Computed values

formula  symmetry  theory  Hill-averaged shear modulus GH [GPa]  aggregate Young's modulus Y (VRH) [GPa]  elastic modulus C11 [GPa]  elastic modulus C12 [GPa]  elastic modulus C13 [GPa]  elastic modulus C33 [GPa]
Sc4O3  #139  MACE-MPA-0 (machine-learned potential)  91.10  230.1  258.8  116.7  114.4  248.5
Sc3Cd2In  #123  PET-OMat-S (machine-learned potential)  30.25  78.75  80.46  58.15  59.54  79.91